Simulation summary

decomposition of adsorbed TiI4 to adsorbed TiI3 and adsorbed I on silicon-terminated C54 TiSi2(111) with 10.3 preadsorbed chlorine atoms per square nanometer, cell cross-section 1.36 nm^2
functional: rev-vdW-DF2
remark: the layer has a lower arrangement that the search missed; the surface itself rearranges; counts from the reactant's rearranged layer; the top may be too high, as its layer is in a higher form than the reactant's; may include a further rebuilding of the surface
Ti-I distance in the transition state (breaking bond): 3.00 Å
magnitude of the transition state's imaginary frequency (rigid slab): 22 cm-1
net Bader charge on the adsorbate in the transition state: 0.22 e
zero-point correction to the forward barrier: -0.01 eV

surface step TiI2* + H* → TiI* + HI* on the N/Ti-terminated (100) face of TiN
functional: rev-vdW-DF2
remark: the saddle is mainly another motion than the bond's breaking
Ti-I distance in the transition state (breaking bond): 4.37 Å
I-H distance in the transition state (forming bond): 1.66 Å
magnitude of the transition state's imaginary frequency (rigid slab): 361 cm-1
net Bader charge on the adsorbate in the transition state: 0.30 e
zero-point correction to the forward barrier: -0.02 eV

step in which surface-bound Al(N(CH3)2)3 and TiI4 react to leave Al(N(CH3)2)3I and TiI3 bound to the aluminum-terminated (110) face of gamma-TiAl
functional: rev-vdW-DF2
remark: the program warned about an electronic state; close to its periodic image, so may depend on the cell's size
Ti-I distance in the transition state (breaking bond): 2.94 Å
Al-I distance in the transition state (forming bond): 3.37 Å
magnitude of the transition state's imaginary frequency (rigid slab): 24 cm-1
net Bader charge on the adsorbate in the transition state: -1.90 e
zero-point correction to the forward barrier: 0.02 eV